| Crystal | Symmetry | Case | Theory | Remark | Energy of CH4's fragments side by side in RPBE [eV] |
|---|---|---|---|---|---|
| LaIrCu4 | Cmmm | (110) surface | RPBE | - | -0.40 |
| ScCuPb | P63mc | (10-12) facet | RPBE | on the Cu side of (10−12), nearest to Cu | -0.16 |